Computed values

- bare amorphous InGaZnO4, surface Zn atom (bonded to 3 O, and to F of the adsorbate; 1.8 Å below the adsorbate-free surface's top heavy atom) beside intact adsorbed ClF3, coverage 0.86 per nm²: r²SCAN on r²SCAN+rVV10 geometries (remark: one small patch, and a learned potential made the glass; partly dissociated, with a bond stretched by over 18%; at best metastable, as a reacted form is lower) Zn Bader charge (ground state) 1.32 e, Bader charge on core-ionised Zn, counting the hole's positive charge 1.91 e
- wurtzite zinc(II) oxide in P63mc, S replacing O adjacent to an O monovacancy, q = +2: DFT-r2SCAN Bader charge of one Zn atom 1.7 Å from the defect center 1.11 e, Bader charge of one Zn atom 2.4 Å from the defect center 1.21 e, Bader charge of one Zn atom 2.8 Å from the defect center 1.21 e, Bader charge of one Zn atom 2.9 Å from the defect center 1.21 e, Bader charge of one O atom 2.9 Å from the defect center -1.26 e, ⟨q_Bader⟩ over 2 Zn atoms at 3.4 Å from the defect centre 1.20 e